AlFe<sub>2</sub>B<sub>2</sub> MAB phase, manganese substitutional on iron, sublattice concentration 1/10 by optB88-vdW (remark: doubtful: it includes the strain energy of another functional's geometry) => substitution energy E<sub>sub</sub> -0.1 eV
orthorhombic HgPb<sub>7</sub>Te<sub>8</sub> (#47), selenium substitutional on tellurium (site 1 of 5), sublattice concentration 1/16 by HSE06 (remark: doubtful: it includes the strain energy of another functional's geometry) => substitution energy E<sub>sub</sub> -0.2 eV
tetragonal Co<sub>8</sub>RuS<sub>8</sub> (#139), chlorine substitutional on sulfur (4-fold site), sublattice concentration 1/16 by GGA-PBEsol => substitution energy E<sub>sub</sub> 1.1 eV
orthorhombic CdBa<sub>2</sub>S<sub>3</sub> (#62), calcium substitutional on barium (10-fold site), sublattice concentration 1/16 by HSE06 (remark: doubtful: it includes the strain energy of another functional's geometry) => substitution energy E<sub>sub</sub> 0.8 eV
rhombohedral RhLa<sub>2</sub>Se (#166), chlorine substitutional on selenium, sublattice concentration 1/7 by HSE06 (remark: doubtful: it includes the strain energy of another functional's geometry) => substitution energy E<sub>sub</sub> 0.2 eV
hexagonal VTaGe (#189), tin substitutional on vanadium, sublattice concentration 1/9 by vdW-DF2 (remark: doubtful: it includes the strain energy of another functional's geometry) => substitution energy E<sub>sub</sub> 3.0 eV
chalcopyrite copper aluminum ditelluride, titanium substitutional on copper, sublattice concentration 1/8 by PET-OMat-S (machine-learned potential) => substitution energy E<sub>sub</sub> 1.1 eV
rhombohedral LaYSbBi (#160), arsenic substitutional on antimony, sublattice concentration 1/7 by r2SCAN+SOC => substitution energy E<sub>sub</sub> -0.5 eV